DFT results

Q: What does r2SCAN on r2SCAN+rVV10 geometries give for a free-standing (-111) film of 6 cation layers cut from monoclinic (P21/c) HfO2 (bare, doped with 2 Gd for Hf and 1 O vacancy per 44 Å² cell, dopants in the second cation layer) (remark: the same calculation in r2SCAN+rVV10 missed its lab check; includes a move of the O vacancy to the surface)?
A: The segregation energy relative to the film center (negative if favorable) is -0.485 eV per Gd.